Simulation summary

Compound  Space group  System  Functional  Remark  Result
diamond cubic Si  Fd-3m  Au on Si's site next to C on Si's site, charge -1, spin 1, about C3v symmetry  r²SCAN on HSE06 geometries  -  summed spin population Σρ(Au) 0.36 electrons; summed spin population Σρ(C) 0.02 electrons; summed spin population Σρ(Si) 1.62 electrons
m-HfO<sub>2</sub>  -  Au-for-Hf substitution, charge 0, spin 1/2, about C1 symmetry  HSE  this charge is never the stable one  summed spin population Σρ(Au) 0.01 electrons; summed spin population Σρ(Hf) -0.03 electrons; summed spin population Σρ(O) 1.02 electrons